DFT results

According to r2SCAN+rVV10, the reaction SiH4(g) + Cl* → H* + SiH3Cl(g) (exchange with a surface group; the two bonds swap partners) at a surface Si atom on Cl-terminated Si(110) (lateral cell area of 1.25 nm²) (remark: includes the strain of a crowded layer) has a d(H-Si) of the new bond, product of 1.48 Å.